{"formula": "CdCu2O3", "sg": "Pmmn", "xc": "MACE-MPA-0 (machine-learned potential)", "highest zone-center phonon frequency of the computed cell [cm^-1]": 514.2}
{"formula": "K6F4BrCl", "sg": "C2/m", "xc": "r2SCAN", "highest zone-center phonon frequency of the computed cell [cm^-1]": 242.4, "mixing energy relative to K3F2Br and K3F2Cl in the Immm structure [meV per atom]": 2.040}
{"formula": "InGa3N4", "sg": "Pm", "xc": "PET-OMAD-S (machine-learned potential)", "highest zone-center phonon frequency of the computed cell [cm^-1]": 680.6}
{"formula": "Ba2SrTe3", "sg": "P-3m1", "xc": "PBEsol", "highest zone-center phonon frequency of the computed cell [cm^-1]": 141.4}
{"formula": "InGaTe2I2", "sg": "P1", "xc": "rVV10", "highest zone-center phonon frequency of the computed cell [cm^-1]": 215.4, "mixing energy relative to InTeI and GaTeI in the C2/m structure [meV per atom]": 8.950}
{"formula": "Pt5Si", "sg": "P-1", "xc": "PET-OMAD-S (machine-learned potential)", "highest zone-center phonon frequency of the computed cell [cm^-1]": 372.6}
{"formula": "KNaC2N2", "sg": "Pmc21", "xc": "PBEsol", "highest zone-center phonon frequency of the computed cell [cm^-1]": 2113}
{"formula": "Sr2MnZnO2Se2", "sg": "Cm", "case": "in the unit cell of Sr2MnZnO2S2", "xc": "PBEsol", "highest zone-center phonon frequency of the computed cell [cm^-1]": 638.2, "largest local magnetic moment (spin contribution) [Bohr magnetons]": 3.453}
{"formula": "Ce2TiAlO6", "sg": "R-3", "xc": "PBEsol", "highest zone-center phonon frequency of the computed cell [cm^-1]": 722.0, "largest local magnetic moment (spin contribution) [Bohr magnetons]": 0.964}
{"formula": "IrNi2Cu", "sg": "P4/mmm", "xc": "PET-OMat-S (machine-learned potential)", "highest zone-center phonon frequency of the computed cell [cm^-1]": 260.9}
{"formula": "In4As3P", "sg": "Cm", "xc": "GFN1-xTB (tight binding)", "highest zone-center phonon frequency of the computed cell [cm^-1]": 325.4, "mixing energy relative to InP and InAs in the P63mc structure [meV per atom]": -16.53}
{"formula": "FeTaO4", "sg": "I-4m2", "case": "-1.2% biaxial strain in the (001) plane", "xc": "PET-OMat-S (machine-learned potential)", "highest zone-center phonon frequency of the computed cell [cm^-1]": 918.7, "total energy per atom referenced to zero strain [meV per atom]": 3.171, "⟨σ∥⟩ (tension positive) [GPa]": -3.389}
{"formula": "BaSrPI", "sg": "R3m", "xc": "PBEsol", "highest zone-center phonon frequency of the computed cell [cm^-1]": 224.1}
{"formula": "CdCN2", "sg": "C2/m", "xc": "rVV10", "highest zone-center phonon frequency of the computed cell [cm^-1]": 1966}
{"formula": "Pb2Sb2O4IBr", "sg": "Pm", "xc": "SevenNet-0+D3(BJ) (machine-learned potential)", "remark": "doubtful: it relaxed to a cell whose proportions differ from the given one's by over 8%", "highest zone-center phonon frequency of the computed cell [cm^-1]": 524.3, "mixing energy relative to PbSbO2I and PbSbO2Br in the P21/m structure [meV per atom]": 3.549}
{"formula": "BaCd2CuO4", "sg": "Amm2", "xc": "MACE-MPA-0 (machine-learned potential)", "highest zone-center phonon frequency of the computed cell [cm^-1]": 570.7}